Compound	Symmetry	Case	Functional	Result
SrTiF6	R-3m	-2.25% biaxial strain in the (0001) plane	SOGGA	energy relative to the unstrained cell 7.382 meV/atom; mean in-plane stress, positive in tension -3.774 GPa
InGaAl3P5	Imm2	+1% biaxial strain in the (001) plane	DFT (PBEsol)	energy relative to the unstrained cell 1.559 meV/atom; mean in-plane stress, positive in tension 1.161 GPa
HgMg3Se3Te	P3m1, trigonal	-1.2% biaxial strain in the (11-20) plane	r2SCAN+D3(BJ)-ATM	energy relative to the unstrained cell 1.570 meV/atom; mean in-plane stress, positive in tension -0.729 GPa
Mg3ZnO4	P-6m2, hexagonal	+1.5% biaxial strain in the (0001) plane	rigid-ion Morse (force field)	energy relative to the unstrained cell 3.909 meV/atom; mean in-plane stress, positive in tension 3.593 GPa
Sr2AsCl	R-3m	+1% biaxial strain in the (0001) plane	PBEsol+D3	energy relative to the unstrained cell 1.012 meV/atom; mean in-plane stress, positive in tension 0.571 GPa
Sc2Se3 (scandium(III) selenide)	Immm, orthorhombic	-0.5% uniaxial strain along [010]	DFT-LDA	energy relative to the unstrained cell 0.302 meV/atom; uniaxial stress, positive in tension -0.856 GPa
Sn3GeSe4	Pm, monoclinic	-2.25% uniaxial strain along [010]	DFT-LDA	energy relative to the unstrained cell 2.367 meV/atom; uniaxial stress, positive in tension -1.357 GPa
Mg2HfTiN4	P2/m, monoclinic	+1.5% uniaxial strain along [001], other dimensions held	DFT (PBEsol)	energy relative to the unstrained cell 3.185 meV/atom; uniaxial stress, positive in tension 6.757 GPa
HfIrCu	Cmcm	+1.6% biaxial strain in the (010) plane, other dimensions held	PET-OMat-S (machine-learned potential)	energy relative to the unstrained cell 10.49 meV/atom; mean in-plane stress, positive in tension 6.214 GPa
rock-salt magnesium selenide	Fm-3m, cubic	-3% uniaxial strain along [111]	DFT (r2SCAN)	energy relative to the unstrained cell 6.892 meV/atom; uniaxial stress, positive in tension -3.558 GPa
MnRe3Ga4Si4	I4mm	-1.5% uniaxial strain along [110]	DFT (r2SCAN)	energy relative to the unstrained cell 3.147 meV/atom; uniaxial stress, positive in tension -5.083 GPa
Sn3Si2Ge	Imm2, orthorhombic	-0.5% biaxial strain in the (001) plane	DFT-LDA	energy relative to the unstrained cell 0.493 meV/atom; mean in-plane stress, positive in tension -0.591 GPa
calcium metagermanate perovskite	Pnma, orthorhombic	-0.5% uniaxial strain along [001]	rigid-ion Morse (force field)	energy relative to the unstrained cell 0.254 meV/atom; uniaxial stress, positive in tension -1.577 GPa
rock-salt calcium oxide	Fm-3m, cubic	-1.6% biaxial strain in the (111) plane	DFT (PBEsol)	energy relative to the unstrained cell 5.472 meV/atom; mean in-plane stress, positive in tension -4.138 GPa
Y6InBiO2	Fm-3m, cubic	+1% uniaxial strain along [110]	PET-OMAD-S (machine-learned potential)	energy relative to the unstrained cell 0.783 meV/atom; uniaxial stress, positive in tension 1.129 GPa
InAl4P4Sb	R3m, rhombohedral	+3% uniaxial strain along [11-20]	DFT (r2SCAN)	energy relative to the unstrained cell 6.955 meV/atom; uniaxial stress, positive in tension 3.164 GPa
wurtzite indium nitride	-	+4.5% shear strain between [1-100] and [0001]	DFT (r2SCAN)	energy relative to the unstrained cell 5.011 meV/atom; shear stress 2.273 GPa
KNaCu2Se2	P-3m1	-3% biaxial strain in the (0001) plane, other dimensions held	PET-OMAD-S+D3(BJ) (machine-learned potential)	energy relative to the unstrained cell 23.53 meV/atom; mean in-plane stress, positive in tension -6.852 GPa
double perovskite Ba2ScSbO6	-	+0.75% biaxial strain in the (001) plane	DFT (r2SCAN)	energy relative to the unstrained cell 1.494 meV/atom; mean in-plane stress, positive in tension 2.254 GPa
Sr2Li2HfSe5	C2/m, monoclinic	-1.5% biaxial strain in the (001) plane	PET-OMAD-S (machine-learned potential)	energy relative to the unstrained cell 3.154 meV/atom; mean in-plane stress, positive in tension -1.460 GPa
Cu2CdPbS2Se2	C2, monoclinic	+2.4% shear strain between [010] and [100]	HSE03	energy relative to the unstrained cell 1.355 meV/atom; shear stress 0.758 GPa
Ba2BiNbO6	R-3, rhombohedral	+1% biaxial strain in the (0001) plane	MS1	energy relative to the unstrained cell 1.947 meV/atom; mean in-plane stress, positive in tension 2.214 GPa
InGaS2Se	Cmc2_1, orthorhombic	-0.75% uniaxial strain along [010]	r2SCAN+D3(BJ)	energy relative to the unstrained cell 0.145 meV/atom; uniaxial stress, positive in tension -0.264 GPa
InGa5BAs7	R3m, rhombohedral	+3% uniaxial strain along [0001], other dimensions held	DFT (PBEsol)	energy relative to the unstrained cell 9.180 meV/atom; uniaxial stress, positive in tension 4.326 GPa
Cd3ZnTe4	Amm2, orthorhombic	+3% uniaxial strain along [100]	bond-order (force field)	energy relative to the unstrained cell 4.073 meV/atom; uniaxial stress, positive in tension 1.358 GPa
K2CdSiTe4	I-42m, tetragonal	+2.4% shear strain between [110] and [001]	PET-MAD-S 1.6 (machine-learned potential)	energy relative to the unstrained cell 0.521 meV/atom; shear stress 0.221 GPa
Zr2PtS6	P-3m1, trigonal	+1% uniaxial strain along [1-100]	rVV10	energy relative to the unstrained cell 0.889 meV/atom; uniaxial stress, positive in tension 1.312 GPa
VRhZn	P4/nmm, tetragonal	-3% biaxial strain in the (001) plane, other dimensions held	optB88-vdW	energy relative to the unstrained cell 33.56 meV/atom; mean in-plane stress, positive in tension -13.93 GPa
Cu2HgGeS2Te2	C2, monoclinic	+1% biaxial strain in the (010) plane	DFT-LDA	energy relative to the unstrained cell 0.953 meV/atom; mean in-plane stress, positive in tension 0.708 GPa
ZnS (zinc sulfide)	P6_3mc, hexagonal	+1% biaxial strain in the (0001) plane	SevenNet-0 (machine-learned potential)	energy relative to the unstrained cell 1.770 meV/atom; mean in-plane stress, positive in tension 1.380 GPa
2H-tungsten diselenide	-	+0.5% uniaxial strain along [11-20]	MACE-MPA-0+D3(BJ) (machine-learned potential)	energy relative to the unstrained cell 0.294 meV/atom; uniaxial stress, positive in tension 0.906 GPa
ZnCN2 (zinc cyanamide)	R-3m, rhombohedral	-1.6% biaxial strain in the (11-20) plane	DFT (PBEsol)	energy relative to the unstrained cell 5.487 meV/atom; mean in-plane stress, positive in tension -4.830 GPa